{"compound": "YGe2TaO8", "space_group": "I-4m2", "system": "+1.5% uniaxial strain along [001]", "method": "PBEsol", "lattice parameter a [angstrom]": 6.745, "lattice parameter c [angstrom]": 6.328, "ρ [g/cm3]": 6.265, "mean nearest-neighbour (NN) spacing [angstrom]": 1.836, "shortest bond length from Y to its first coordination sphere [angstrom]": 2.200, "maximum distance from Y to its first-shell neighbors [angstrom]": 2.403}
{"compound": "Nb2CoCu", "space_group": "I4/mmm", "system": "+3% uniaxial strain along [110]", "method": "r2SCAN", "lattice parameter a [angstrom]": 3.883, "lattice parameter c [angstrom]": 15.46, "ρ [g/cm3]": 8.790, "mean nearest-neighbour (NN) spacing [angstrom]": 2.573, "shortest bond length from Nb to its first coordination sphere [angstrom]": 2.499, "maximum distance from Nb to its first-shell neighbors [angstrom]": 3.003}
{"compound": "AlBN2", "space_group": "Pmm2", "method": "r2SCAN+rVV10", "lattice parameter a [angstrom]": 2.754, "lattice parameter b [angstrom]": 6.252, "lattice parameter c [angstrom]": 4.990, "ρ [g/cm3]": 2.544, "mean nearest-neighbour (NN) spacing [angstrom]": 1.534, "shortest bond length from Al to its first coordination sphere [angstrom]": 1.727}
{"compound": "Mg2Mo3O8", "space_group": "C2/m", "method": "r2SCAN", "remark": "doubtful: two programs disagree under PBEsol", "lattice parameter a [angstrom]": 11.00, "lattice parameter c [angstrom]": 4.830, "β (conventional cell) [degrees]": 108.9}
{"compound": "Ag2AuSb4", "space_group": "C2/m", "system": "-1% biaxial strain in the (001) plane", "method": "r2SCAN", "lattice parameter a [angstrom]": 7.734, "lattice parameter b [angstrom]": 4.511, "lattice parameter c [angstrom]": 10.30, "ρ [g/cm3]": 8.539, "mean nearest-neighbour (NN) spacing [angstrom]": 2.852, "shortest bond length from Au to its first coordination sphere [angstrom]": 2.826}
{"compound": "CaIrO3-type magnesium metagermanate", "system": "-1% biaxial strain in the (100) plane", "method": "r2SCAN", "lattice parameter a [angstrom]": 2.817, "lattice parameter b [angstrom]": 9.242, "lattice parameter c [angstrom]": 6.862, "ρ [g/cm3]": 5.388, "mean nearest-neighbour (NN) spacing [angstrom]": 1.921, "shortest bond length from Ge to its first coordination sphere [angstrom]": 1.882, "observed": "unstrained MgGeO3 (ilmenite, R-3): density = 4.97 g/cm³"}
{"compound": "BaPb2Nb2O8", "space_group": "R3m", "method": "HSE06", "lattice parameter a [angstrom]": 6.068, "lattice parameter c [angstrom]": 21.12, "ρ [g/cm3]": 6.403, "mean nearest-neighbour (NN) spacing [angstrom]": 1.962}
{"compound": "B4N2PAs", "space_group": "Pmm2", "method": "r2SCAN+D3(BJ)", "lattice parameter a [angstrom]": 2.859, "lattice parameter b [angstrom]": 7.088, "lattice parameter c [angstrom]": 5.105, "ρ [g/cm3]": 2.844, "mean nearest-neighbour (NN) spacing [angstrom]": 1.569}